First-principles data

Crystal; System; Functional; Center-to-ligand Mg-C separation [Å]; Mg–N interatomic distance [Å]; ∠Cp–Mg–N [degrees]
gaseous MgCp(NHtBu); name: (tert-butylamido)(cyclopentadienyl)magnesium; ωB97X-D3(BJ); 2.313; 1.897; 177